First-principles data

[r2SCAN+U] tetragonal FeLaBaO₄ (I4mm): conduction-band effective mass parallel to the ab plane = 11 m₀, electron mass parallel to the c-axis = 4.2 m₀
[r²SCAN] triclinic PtP₂O₇ (P-1): electron effective mass along [1−1−1] = 0.46 m₀, conduction-band effective mass at 12° from [01−1] = 1.2 m₀, me* (25° from a*) = 5.6 m₀
[r2SCAN+rVV10] GeTaF7 (P21): me* (20° from a*) = 6.8 m₀, electron m* (∥ b) = 8.6 m₀, conduction-band effective mass at 15° from [10−1] = 14 m₀
[r2SCAN+U] triclinic FeBi₂₅O₃₉ (P1): conduction-band effective mass at 7° from [1−1−1] = 0.66 m₀, conduction-band effective mass at 15° from [110] = 0.99 m₀, conduction-band effective mass at 14° from [1−11] = 1.1 m₀